Q: What does PBE give for cubic K$_{2}$GeBr$_{6}$ (Fm$\bar{3}$m, no. 225)?
A: The electron effective mass is 0.33 electron masses.